Computed values

NbNi in P4/mmm, (110) surface, 13.4 Å film / BEEF-vdW / work function Φ 4.29 eV
IrRh₃, thin (111)-oriented layer, thickness ~11 Å, Pt replacing the outermost Ir atoms / r2SCAN / work function Φ 5.25 eV
AuCoO2 in R-3m, (11-20) surface, 4.3 Å film / LDA+U+SOC / work function Φ 5.58 eV
TaNi₃ in R3̄m, No. 166, (0001) facet, d_slab = 19.2 Å / rVV10 / work function Φ 5.19 eV
YAuBi₂, thin (101)-oriented layer, thickness ≈ 8 Å, indexed as {112} in the underlying tetragonal cell / rev-vdW-DF2 / work function Φ 4.34 eV
NiAg₂Cu₄ in R3m, No. 160, (112̄0) facet, d_slab = 6.6 Å / HSE06 (remark: doubtful) / work function Φ 4.12 eV
Sc₂V₂O₇ in C2/m, No. 12, (0 1 0) facet, d_slab = 4.4 Å / PBEsol / work function Φ 2.60 eV
WPd₃ in Pmmn, No. 59, (1 0 0) facet, d_slab = 6.8 Å / HSE06 / work function Φ 5.04 eV
Heusler MnPd₂In, (1 1 0) facet, d_slab = 4.5 Å / r2SCAN / work function Φ 4.40 eV
LuIrSn in P6̄2m, No. 189, (101̄0) facet, d_slab = 6.4 Å / r2SCAN+SOC / work function Φ 3.73 eV
Ta2BP in P63/mmc, (11-20) surface, 6.6 Å film / PBEsol / work function Φ 4.42 eV
Pd₄CuAl₃ in P4/mmm, No. 123, (1 1 0) facet, d_slab = 10.7 Å / r2SCAN / work function Φ 4.76 eV
Ba3AuAg3 in C2/m, (100) surface, 11.2 Å film / HSE06 / work function Φ 2.39 eV
CaZr₄Zn₅ in P4/mmm, No. 123, (1 1 0) facet, d_slab = 9.5 Å / r2SCAN / work function Φ 3.85 eV
AgCuAl₃ in I4mm, No. 107, (1 1 0) facet, d_slab = 7.9 Å / r2SCAN / work function Φ 4.42 eV
TiVC in I4̄2d, No. 122, (1 1 0) facet, d_slab = 7.3 Å / r2SCAN (remark: doubtful: the cells may be in different spin or electronic states, so their differences needn't come from the stated change) / work function Φ 3.18 eV
VMoSi, thin (101̄0)-oriented layer, approximately 12 Å thick, indexed in the ordered unit cell, with Zr on the outermost V sites / r2SCAN / work function Φ 4.40 eV
ZrIrP in Pnma, No. 62, (1 0 0) facet, d_slab = 13.0 Å / PBEsol / work function Φ 4.57 eV
MnRhTe, (110) film, about 11 Å thick (on the ordered crystal's own axes), with Fe for the outermost Mn / r2SCAN / work function Φ 4.32 eV
Co4NiAl5 in P4/mmm, (110) surface, 4.0 Å film / PBEsol / work function Φ 4.83 eV
V₃Zn₃Al in P6₃/m, No. 176, (0001) facet, d_slab = 8.7 Å / r2SCAN / work function Φ 4.52 eV
Ba₈Ca in I4/mmm, No. 139, (1 0 0) facet, d_slab = 19.1 Å / vdW-DF-cx / work function Φ 0.55 eV
nickel diselenide in P3̄m1, No. 164, 2D sheet, 3-layer / optB86b-vdW / work function Φ 5.28 eV
Nb₂Se, Sb dopant on a Nb site (Sb_Nb) (13-fold site) in a sheet, 1/16 substitution / HSE06 (remark: doubtful) / work function Φ 4.01 eV